r²SCAN gives a Pd-on-Al substitution in wurtzite AlN (P6_3mc, #186) (remark: the spin is unsure) a m_loc(Pd), q = +2, PAW-sphere projection of 0.39 Bohr magnetons, a m_loc(Pd), q = +1, PAW-sphere projection of 0.80 Bohr magnetons, a m_loc(Pd), q = 0, PAW-sphere projection of 1.34 Bohr magnetons, a m_loc(Pd), q = -1, PAW-sphere projection of 1.06 Bohr magnetons and a m_loc(Pd), q = -2, PAW-sphere projection of 0.59 Bohr magnetons.